First-principles data

crystal & case & theory & remark & result \\
\hline
unmodified RuAl (110) surface & ordered monolayer of the sulfonic acid C8H18O3S (R-SO3H → RSO3* + ½ H2, R = octyl), 3.19 molecules per nm², 2 per cell & BEEF-vdW on rev-vdW-DF2 geometries & this kind of calculation missed its lab check; r2SCAN+rVV10's magnetism here may be an artefact; such changes were mostly too negative & coating-induced work function change -2.00 eV \\
bare TiO$_{2}$(110) in the rutile structure & ordered monolayer of the carboxylic acid C7H6O2 (R-COOH → RCOO* + H*, R = phenyl, H* on a surface anion), 2.61 molecules per nm², 1 per cell & r²SCAN+rVV10 on rev-vdW-DF2 geometries & this kind of calculation missed its lab check; sensitive to the slab's thickness; such changes were mostly too negative & work function change upon coating (vacuum level shift, no band bending) -1.86 eV \\
bare Al(111) & ordered monolayer of the phosphonic acid C8H19O3P (R-PO(OH)2 → RPO3H* + ½ H2, R = octyl), 3.63 molecules per nm², 1 per cell & rev-vdW-DF2 & this kind of calculation missed its lab check; such changes were mostly too negative; a thicker slab binds a little more weakly & coating-induced work function change -1.71 eV \\
bare SnO$_{2}$(110) in the rutile structure & ordered monolayer of the thiol C12H23F3S (R-SH → RS* + H*, R = 12,12,12-trifluorododecyl, H* on a surface anion), 4.66 molecules per nm², 2 per cell & BEEF-vdW on rev-vdW-DF2 geometries & this kind of calculation missed its lab check; sensitive to the slab's thickness; such changes were mostly too negative; may be far off, as the layer closes the slab's gap & work function change upon coating (vacuum level shift, no band bending) -0.49 eV \\
bare β-Ga$_{2}$O$_{3}$(010) & ordered monolayer of the sulfonic acid C10H5F17O3S (R-SO3H → RSO3* + H*, R = 1H,1H,2H,2H-perfluorodecyl, H* on a surface anion), 1.46 molecules per nm², 1 per cell & rev-vdW-DF2 & this kind of calculation missed its lab check; such changes were mostly too negative & work function change upon coating (vacuum level shift, no band bending) -0.19 eV \\
bare Au(111) & ordered monolayer of the alcohol C4H10O (R-OH → RO* + ½ H2, R = butyl), 5.49 molecules per nm², 2 per cell & optB88-vdW on rev-vdW-DF2 geometries & this kind of calculation missed its lab check; such changes were mostly too negative; noisy by about 0.05 eV; without the herringbone reconstruction & coating-induced work function change -0.67 eV \\
clean palladium (111) surface & ordered monolayer of the amine C4H11N (R-NH2 → RNH2*, R = butyl), 5.09 molecules per nm², 1 per cell & optB88-vdW on rev-vdW-DF2 geometries & this kind of calculation missed its lab check; r2SCAN+rVV10's magnetism here may be an artefact; such changes were mostly too negative; noisy by about 0.05 eV & coating-induced work function change -3.17 eV \\
bare Pt(111) & ordered monolayer of the thiol C11H25NS (R-SH → RS* + ½ H2, R = 11-aminoundecyl), 5 molecules per nm², 1 per cell & r²SCAN+rVV10 on rev-vdW-DF2 geometries & this kind of calculation missed its lab check; such changes were mostly too negative & coating-induced work function change -2.83 eV \\
unmodified RuO$_{2}$ (110) surface & ordered monolayer of the carboxylic acid C13H26O2 (R-COOH → RCOO* + H*, R = dodecyl, H* on a surface anion), 3.4 molecules per nm², 2 per cell & BEEF-vdW on rev-vdW-DF2 geometries & this kind of calculation missed its lab check; r2SCAN+rVV10's magnetism here may be an artefact; such changes were mostly too negative; without spin, though the layer may be magnetic & coating-induced work function change -0.74 eV \\
bare Ta(110) & ordered monolayer of the sulfonic acid C8H18O3S (R-SO3H → RSO3* + ½ H2, R = octyl), 5.21 molecules per nm², 2 per cell & r²SCAN+rVV10 on rev-vdW-DF2 geometries & this kind of calculation missed its lab check; such changes were mostly too negative & coating-induced work function change -2.90 eV \\
bare AlN(10-10) & ordered monolayer of the carboxylic acid C13H10O2 (R-COOH → RCOO* + H*, R = biphenyl-4-yl, H* on a surface anion), 3.24 molecules per nm², 1 per cell & optB88-vdW on rev-vdW-DF2 geometries & this kind of calculation missed its lab check; such changes were mostly too negative & work function change upon coating (vacuum level shift, no band bending) -1.83 eV \\
clean niobium (110) surface & ordered monolayer of the thiol C18H38S (R-SH → RS* + ½ H2, R = octadecyl), 4.34 molecules per nm², 1 per cell & r²SCAN+rVV10 on rev-vdW-DF2 geometries & this kind of calculation missed its lab check; such changes were mostly too negative & coating-induced work function change -2.28 eV \\
clean copper (100) surface & ordered monolayer of the phosphonic acid C12H11O3P (R-PO(OH)2 → RPO3H* + ½ H2, R = biphenyl-4-yl), 3.94 molecules per nm², 2 per cell & optB88-vdW on rev-vdW-DF2 geometries & this kind of calculation missed its lab check; such changes were mostly too negative; noisy by about 0.05 eV & coating-induced work function change -1.33 eV \\
clean iridium (111) surface & ordered monolayer of the sulfonic acid C6H6O3S (R-SO3H → RSO3* + ½ H2, R = phenyl), 5.24 molecules per nm², 2 per cell & rev-vdW-DF2 & this kind of calculation missed its lab check; such changes were mostly too negative & coating-induced work function change -3.53 eV \\
bare NiAl(110) & ordered monolayer of the sulfonic acid C8H18O3S (R-SO3H → RSO3* + ½ H2, R = octyl), 3.46 molecules per nm², 2 per cell & rev-vdW-DF2 & this kind of calculation missed its lab check; such changes were mostly too negative & coating-induced work function change -0.76 eV \\
uncoated hexagonal La$_{2}$O$_{3}$ (0001) & ordered monolayer of the amine C10H6F17N (R-NH2 → RNH2*, R = 1H,1H,2H,2H-perfluorodecyl), 2.99 molecules per nm², 2 per cell & BEEF-vdW on rev-vdW-DF2 geometries & this kind of calculation missed its lab check; such changes were mostly too negative & work function change upon coating (vacuum level shift, no band bending) -0.22 eV \\